Computed values

PBE0 run on dimorphite (As4S3), at a pressure of 1.5 GPa finished: computed band gap = 3.23 eV
SCAN+rVV10 run on MnTe2 (space group Fd-3m, #227) finished: computed band gap = 0.00 eV
B1WC run on C9Fe3O9Te2 (space group P-1), at 0.5 GPa finished: computed band gap = 2.67 eV
DFT-HSE06 run on Pd6Pt (space group C2/m) finished: computed band gap = 0.00 eV
WC run on Ti2WRuN4 (space group P-6m2) finished: computed band gap = 0.00 eV
sX-LDA run on CF5NS2 (space group P-1, #2), at a pressure of 6 GPa finished: computed band gap = 4.00 eV
DFT-HSE06 run on Mg2HfZrN4 (space group P2/m, #10), +1% (001) biaxial strain finished: computed band gap = 2.08 eV
DD-PBE0 run on MgAl2HfO6 (space group R3, #146) finished: computed band gap = 7.93 eV
DFT-r2SCAN run on CsKZn2As2 (space group P-3m1, #164) finished: computed band gap = 0.82 eV
DFT-r2SCAN run on pyrite-type SiO2 (space group Pa-3, #205) finished: computed band gap = 5.37 eV; vs observed: SiO2 (phase not stated): band gap 9.0 eV (indirect)
HSE06+D3 run on MgSn2O3 (space group C2/m, #12), biaxially strained by -3% in the (001) plane, cell otherwise fixed finished: computed band gap = 2.09 eV
r2SCANh run on TeS2 (space group R-3m, #166) finished: computed band gap = 0.87 eV
SCAN+rVV10 run on Cs2SnF2Br4 (space group C2/m) finished: computed band gap = 2.96 eV
optB88-vdW run on Mg2Cd6S5Se3 (space group P3m1, #156), same cell size and shape as Mg2Zn6S5Se3 finished: computed band gap = 1.37 eV
DFT-HSE06 run on LuGaB2O6 (space group R-3), +1.5% biaxial strain in the (0001) plane finished: computed band gap = 6.72 eV
DFT-HSE06 run on Y3Se4 (space group R-3m, #166) finished: computed band gap = 0.00 eV
DFT-HSE06 run on MgMnSe2 (space group P4/mmm, #123), at a pressure of 5 GPa (remark: not the ground state; doubtful) finished: computed band gap = 0.81 eV
r2SCAN+rVV10 run on C5H7N3O3 (space group P21/c, #14) finished: computed band gap = 2.29 eV
DFT-r2SCAN run on B2 NiTi (space group Pm-3m, #221), at a pressure of 8 GPa finished: computed band gap = 0.00 eV; vs observed: NiTi (austenite, Pm-3m) at ambient pressure: band gap 0 eV (metallic, no gap)
MS-PBEl run on SrCd3Al2 (space group P6/mmm, #191), same cell size and shape as SrAg3Al2 finished: computed band gap = 0.00 eV
DFT-PBEsol run on LiCd2GaS4 (space group I-4, #82), +3% (001) biaxial strain finished: computed band gap = 1.66 eV
HLE16 run on cubic Bi2Sn2O7, +1% (110) biaxial strain finished: computed band gap = 3.71 eV; vs observed: unstrained Bi2Sn2O7 (phase not stated): optical gap 2.75 eV (Tauc plot, hydrothermal powder, UV-vis diffuse reflectance)
HISS run on Co3Ni3Cu (space group Cm), on the lattice of Co3Pt3Cu finished: computed band gap = 0.00 eV
DFT-HSE06 run on AlB4N5 (space group I-4m2, #119), -1% (100) biaxial strain finished: computed band gap = 4.60 eV